Simulation summary

HSE06 on r²SCAN+rVV10 geometries gives wurtzite GaN with Mg on 33.3% of the cation sites and Ta on 16.7% of the cation sites (stress-free, one quasi-random Ga24Mg16Ta8N48 cell, uniform polarization reversal through the layered hexagonal structure) (remark: not checked against measurements) a barrier height for polarization switching of 120.1 meV per formula unit.
PBEsol on HSE06 geometries gives the vacancy–Si complex (VC–SiC) in 4H-carborundum (4H polytype, charge -1, spin 1/2, on the quasi-cubic site of C and the quasi-cubic site of C, about C1 symmetry, nucleus: Si with 3 C at 1.90 to 1.97 Å, with the most spin) (remark: the isotropic part lacks core polarization) an isotropic HFCC of ²⁹Si of -329 MHz and a ²⁹Si dipolar hyperfine coupling T (A∥ = a_iso + 2T) of -26.1 MHz.
ωB97M-V//ωB97X-D3(BJ) predicts that gaseous MgS (name: magnesium monosulfide) has a Mg 3s character of the excess-electron orbital in the relaxed anion of 50 %, a S 3p character of the excess-electron orbital in the relaxed anion of 29 %, a weight of the relaxed anion's excess-electron orbital outside the span of the occupied free-atom shells of 19 % and an RMS radius of the excess-electron orbital in the relaxed anion of 2.5 angstrom.
transition-state theory on ωB97M-V//r²SCAN+rVV10 gives the reaction N-H* + Si2Cl6 → N-Si(SiCl3)Cl2* + HCl on amorphous Si3N4 with 4.3 NH2 and 4.3 NH per nm² (1.16 nm² cell, gas at 10 Pa) (remark: r2SCAN+rVV10 missed its lab check on sticking probabilities; its edge-sharing tetrahedra may be unusually reactive; one patch of a glass that a learned potential made; the adsorbed by-product has given its proton to another atom; the slab has a lower form) a log10 of the reverse rate constant in s⁻¹ at 250 °C of 5.3.
r²SCAN ΔSCF gives an In atom (with a share of the trapped electrons; neighbours O at 2.13, 2.29 and 2.50 Å; nearest metal Zn at 3.02 Å; 3.78 Å from the defect) at interstitial H (charge -1; as a hydroxyl; nearest metals Zn at 2.5 Å, In at 2.7 Å, In at 2.9 Å, Zn at 3.0 Å and In at 3.4 Å) in low-density non-crystalline InGaZnO4 (mass density 5.24 g/cm³) (remark: not checked against measurements; a learned potential made the glass; the structure isn't a minimum in HSE06; it may ionize in a larger cell; metals trap two of the electrons, and in HSE06 such forms are almost never as stable as charge +1; without the cell's charged background, about 0.2 eV higher per unit of positive charge) an In 3d binding energy relative to the average for indium in the defect-free film of -1.25 eV.
ωB97M-V//ωB97X-D3(BJ) predicts that NH2 neutral loss (TiF3(NH2)⁻ → TiF3⁻, gas phase) (remark: not checked against measurements) has a ΔE_diss(0 K) of 3.64 eV.
RPBE predicts that a vacant Si site (VSi) in orthorhombic rhodium monosilicide (Pnma, No. 62) (remark: the same calculation in r2SCAN missed its lab check on diffusion in compounds) has a migration barrier along the a axis of 1.57 eV, a total activation enthalpy of diffusion along [100], ΔHf + ΔHm, at stoichiometry and 300 °C of 3.53 eV, an activation energy for migration along [010] of 0.83 eV, an activation energy for diffusion along b (formation + migration), stoichiometric crystal at 300 °C of 2.79 eV, a migration barrier along c of 1.57 eV and a c-axis diffusion activation energy Q, E_f + Em, stoichiometric composition at 300 °C of 3.53 eV.
r²SCAN+rVV10 gives HfCl4 adsorbed on a full inhibitor layer of methanethiol (bound by MeSH → CH3S* + ½ H2; 6.3 per nm²) on clean Ru(0001) surface (simulation cell cross-section 1.57 nm²) (remark: not checked against measurements; the inhibitors move aside, over an unknown barrier) an energy change on adsorption of the intact molecule (negative if bound) of -1.24 eV.
LAK predicts that tetragonal YCu2Si2 (I4/mmm, No. 139) (r2SCAN-optimized geometry) has an average Fermi velocity of 8.25 ×10⁵ m/s.
harmonic transition-state theory on RPBE//rev-vdW-DF2 gives Si3H8* dissociation to SiH3SiHSiH3* + H* over the Ru/Si-terminated CsCl-type RuSi(110) slab (remark: an adsorbate has partly split; the surface itself rearranges; it probably has a faster way to split) a log₁₀ of the forward rate constant kf (s⁻¹) at 200 °C of 5.1, a log₁₀ of the forward rate constant kf (s⁻¹) at 300 °C of 6.4 and a log₁₀ of the forward rate constant kf (s⁻¹) at 400 °C of 7.3.
HSE06//r²SCAN+rVV10 gives the reaction HF(g) → F(surface) + 1/2 H2(g) on initially clean Ge(100)-p(2×2) with buckled dimers after adsorption of 4.7 F atoms per nm² (1.28 nm^2 surface supercell) (remark: r2SCAN+rVV10 missed its lab check on metals) a mean energy change of the reaction on going from zero to this coverage of -0.75 eV.
BEEF-vdW on rev-vdW-DF2 geometries predicts that an ordered monolayer of the phosphonic acid C10H6F17O3P (R-PO(OH)2 → RPO3H* + ½ H2, R = 1H,1H,2H,2H-perfluorodecyl) on bare Cu(100) (2.25 molecules per nm², 1 per cell) (remark: this kind of calculation missed its lab check; such changes were mostly too negative) has a ΔWF upon coating of -0.46 eV.
r²SCAN ΔSCF predicts that a Ga atom (with a share of the trapped electrons; neighbours O at 1.91, 1.95, 1.95 and 2.03 Å; nearest metal Ga at 2.77 Å; 1.9 Å from the defect) at an O vacancy (charge 0; the missing O was bonded to 2 In and 2 Ga; nearest metals Ga at 1.5 Å, Ga at 1.9 Å, In at 2.4 Å, In at 2.5 Å and Zn at 3.5 Å) in amorphous In-Ga-Zn-O (In:Ga:Zn = 4:2:3) (remark: not checked against measurements; a learned potential made the glass; it may ionize in a larger cell) has a Ga 2p binding energy relative to the average for gallium in the defect-free film of -0.34 eV.
r²SCAN ΔSCF gives an O atom (of a hydroxyl; neighbours In at 2.12 Å (which has 6 O), In at 2.20 Å (5 O), Zn at 2.27 Å (5 O); H at 0.987 Å; 0.99 Å from the defect) at interstitial H (charge -1; as a hydroxyl; nearest metals Zn at 2.6 Å, In at 2.7 Å, In at 2.7 Å, In at 2.8 Å and Zn at 3.0 Å) in amorphous In-Ga-Zn-O (In:Ga:Zn = 2:1:2) (remark: a learned potential made the glass; metals trap two of the electrons, and in HSE06 such forms are almost never as stable as charge +1; includes a lasting rearrangement of the glass; without the cell's charged background, about 0.2 eV higher per unit of positive charge) an O 1s binding energy relative to the average for oxygen in the defect-free film of 0.54 eV.
r²SCAN+rVV10 predicts that the reaction Si-N + HF → Si-F + H-N of one molecule with one Si-N bond in silicon-rich a-SiN:H ([H] = 13 at.%, cell composition Si52N56H16) (at one 1.71 Å bond picked as typical, with the attacked Si bonded to 1 H and 3 N, and the leaving N to 3 Si at angles of 115° and 118° to the bond, in the product) (remark: the glass is a bond-switching model; the attacked bond doesn't fully break) has a Si–N distance (attacked atom to leaving atom) of 1.89 angstrom, a Si···F separation of the attacked centre and the guest molecule's F of 1.75 angstrom, a distance of the transferred hydrogen atom from the molecule's fluorine atom of 2.11 angstrom and a separation between the departing nitrogen and the hydrogen being transferred of 1.03 angstrom.
r²SCAN on r²SCAN+rVV10 geometries predicts that a C atom (bonded to 3 H and N; one of 6 alike) of intact adsorbed Al(NMe2)3 on α-cristobalite SiO2 (101) with silanol number αOH = 4.9 nm⁻² (single silanols) (coverage = 0.61/nm2) (remark: at best metastable, as a reacted form is lower) has a C Bader charge (ground state) of 0.35 e, a Q_Bader of C (final state, incl. core-hole charge) of -0.76 e, an extra electrons in the adsorbate's Bader volumes with the core hole relative to the ground state (overestimate of charge transfer) of 0.07 and a full span of initial-state C 1s XPS shifts within the set of like atoms (highest − lowest) of 0.22 eV.
r²SCAN+rVV10 predicts that the coherent Ir/TiC(100) film-substrate system, with Ir strained to the bare substrate has an epitaxial strain vs. relaxed fcc (100) of the film material (tension > 0) of 12.7 % and a film strain from lattice misfit, bcc (100) at the same volume per atom as the unstrained state (positive for tension) of 0.4 %.
rev-vdW-DF2 gives Pt in place of one Rh atom 4.5 Å below the stepped Rh(211) surface a Δz of Pt from the topmost clean-surface atoms (positive outward) of -4.54 angstrom, an off-site relaxation distance of platinum of 0.01 angstrom, a Pt–Rh nearest-neighbour distance of 2.69 angstrom, a net charge on platinum (Bader partitioning) of -0.27 e and a maximum host-atom displacement Δr_max of 0.02 angstrom.
hybrid DFT (HSE06) predicts that Ge-site Ca (CaGe) in zinc-blende GeSi (F-43m, No. 216) (remark: not converged with the cell's size; a charge may not be stable) has a (0/-) thermodynamic transition level above the valence band edge of 0.35 eV, a (0/-) thermodynamic transition level below the conduction band edge of 0.74 eV, a (-/2-) thermodynamic transition level above the valence band edge of 0.57 eV and a (-/2-) thermodynamic transition level below the conduction band edge of 0.52 eV.
r²SCAN+rVV10 gives a free-standing (010) film of 5 cation layers cut from polar orthorhombic (Pca21) Hf0.5Zr0.5O2 (polar axis c, Hf and Zr in alternate planes, bare) (remark: not checked against measurements) a mean M–(μ_2-O) bond distance on the face with the lower vacuum energy level of 1.98 angstrom, a mean net Bader charge of O with 2 nearest-neighbor cations at the face with the lower E_vac of -1.23 e, a mean M–(μ_4-O) bond distance on the face with the lower vacuum energy level of 2.22 angstrom and a mean net Bader charge of O with 4 nearest-neighbor cations at the face with the lower E_vac of -1.37 e.
transition-state theory on r²SCAN+rVV10 predicts that the reaction Cl* + B2H6 → H* + B2H5Cl on Si(100)-(2×1), with one Cl on each dimer atom (1.18 nm² cell, gas at 10 Pa) (remark: this method missed its lab check on sticking probabilities) has an Ea(from adsorbed state, 250 °C) in the Arrhenius rate law of 1.80 eV, a log₁₀ of the Arrhenius prefactor for the surface reaction starting from the adsorbed state, in s⁻¹, at 250 °C of 11.2, a base-10 logarithm of the unimolecular rate constant from the adsorbed state in s⁻¹ at 250 °C of -6.2, a log10 of the reverse rate constant in s⁻¹ at 250 °C of -3.9 and a log10 of the reaction probability per surface collision at 250 °C of -19.6.
harmonic transition-state theory on r²SCAN+rVV10//rev-vdW-DF2 gives the decomposition of surface-bound CO to surface-bound carbon and oxygen atoms on nitrogen/titanium-terminated TiN(100) (remark: the same calculation in rev-vdW-DF2 missed its lab check on barriers) a log₁₀ of the forward rate constant kf (s⁻¹) at 200 °C of -4.2, a log₁₀ of the forward rate constant kf (s⁻¹) at 300 °C of -1.5, a log₁₀ of the forward rate constant kf (s⁻¹) at 400 °C of 0.4, a 300 °C reverse rate constant per site at unit coverages, log10(k/s⁻¹) of 2.6 and a log10 of the reaction probability per incident gas molecule at 300 °C of -9.1.
r²SCAN+rVV10//rev-vdW-DF2 predicts that the CH3N(CH)NH2 adsorbate on W(110) (remark: the same calculation in rev-vdW-DF2 missed its lab check) has a formation energy referenced to gas-phase CH4, NH3 and H2 of 1.51 eV.
r²SCAN with semicore states gives a Ga atom (bonded to 4 O at 1.78 to 1.88 Å) in amorphous Ga2O3 (defect-free, quenched sample 3) (remark: such values missed their lab check; a learned potential made the glass; the sign means little, as η is near 1) a gallium-71 quadrupolar coupling C_Q of 19.1 MHz.